| compound | symmetry | case | functional | remark | result | expt. |
|---|---|---|---|---|---|---|
| yttrium telluride (YTe) | P4/nmm | in the ScTe lattice | HSE06 | - | DOS within ~0.2 eV of E_F 0.441 states/eV per atom; avg. Fermi velocity v_F 5.306 10⁵ m/s | - |
| PtTeSe4 | C2/m | - | rVV10 | without LO-TO splitting | highest-frequency Γ mode without LO–TO splitting 201 1/cm | - |
| CdTi2Mo intermetallic | P4/mmm | - | WC | - | V/N 17 Å3/atom | - |
| magnesium lead tin telluride (MgPb2SnTe4) | P2/m | - | optB86b-vdW | doubtful: it includes the strain energy of another functional's geometry | E_f -0.5 eV/atom | - |
| CoNiAg intermetallic | I4mm | - | PBEsol | without LO-TO splitting | highest-frequency Γ mode without LO–TO splitting 265 1/cm | - |
| barium arsenide (Ba3As2) | P-3m1 | - | DD-RSH-CAM | - | calculated band gap 1.0 eV | - |
| CsKLi4LaAcAs4 | Cm | - | LDA | doubtful | m_e* 0.25 m_0 | - |
| vanadium tungsten molybdenum silicide (VWMo2Si8) | Pmmm | - | PBEsol | - | incompressibility 213 GPa | - |
| cobalt silicide (Co2Si) | Fm-3m | under biaxial strain of +2% in the (001) plane, other dimensions fixed | PBEsol | - | net magnetization 0.2 Bohr magnetons per atom | - |
| Rb6OTe2 | Fm-3m | - | r2SCAN | - | ε(0) 9 | - |
| Nb8Tl intermetallic | Fmmm | - | SevenNet-l3i5 (machine-learned potential) | - | lowest zone-center optical phonon frequency (negative if imaginary) 57.69 1/cm | - |
| Hf2Pd3Ag intermetallic | P4mm | -0.5% strain applied along the [001] axis | PBEsol+SOC | - | DOS within ~0.2 eV of E_F 0.377 states/eV per atom | - |
| Be2CdHgTe4 | I-4 | - | PET-OMat-S+D3(BJ) (machine-learned potential) | without LO-TO splitting | highest-frequency Γ mode without LO–TO splitting 475 1/cm | - |
| lanthanum cobalt boride (LaCo2B2) | I4/mmm | - | r2SCAN | without LO-TO splitting | highest-frequency Γ mode without LO–TO splitting 607 1/cm | - |
| Al3B2P3As2 | R3m | -0.75% biaxial strain in the (0001) plane | r2SCAN | - | lowest zone-center optical phonon frequency (negative if imaginary) 69.31 1/cm | - |
| Ga3P2As | P3m1 | -2.25% biaxial strain in the (0001) plane | GFN1-xTB (tight binding) | - | E_strain 10.93 meV atom⁻¹; ⟨σ_∥⟩ (tension positive) -3.503 GPa | - |
| Cu2SbAsS8 | C2 | - | DD-r2SCANH | - | calculated direct band gap 1.845 eV | - |
| nickel chromium tin oxide (NiCr2SnO6) | R3 | - | HSE06 | doubtful | m_e* 1.66 m_0 | - |
| MgYAlPb2 intermetallic | P3m1 | - | PET-OMat-S (machine-learned potential) | without LO-TO splitting | highest-frequency Γ mode without LO–TO splitting 215 1/cm | - |
| KLi2BP2 | I4/mmm | - | PET-OMat-S (machine-learned potential) | - | C44 4.83 GPa; Poisson's ratio (Hill) 0.340 | - |
| GaAl2PSb2 | P3m1 | - | PET-OMAD-S (machine-learned potential) | without LO-TO splitting | highest-frequency Γ mode without LO–TO splitting 410 1/cm | - |
| strontium copper fluoride (SrCuF4) | I4/mcm | - | r2SCAN | without LO-TO splitting | highest-frequency Γ mode without LO–TO splitting 498 1/cm | - |
| indium gallium nitride (In3GaN4) | P-43m | - | PET-OMAD-S (machine-learned potential) | - | V/N 14 Å3/atom | - |
| As4Se3Te3 | Cm | (100) biaxial strain, ε = -1% | GW (G₀W₀@r2SCAN) | - | calculated band gap 0.8 eV | unstrained As2Se1.5Te1.5 (alloy, amorphous): optical gap 0.94 eV (optical absorption edge) |